| compound | symmetry | functional | result | experiment |
|---|---|---|---|---|
| tetragonal KN3 | - | r2SCAN | bulk modulus 24 GPa | bulk modulus 18.6 GPa |
| Mg3MnTe4 | I-42m | r2SCAN | atomic volume 33 Å3/atom | - |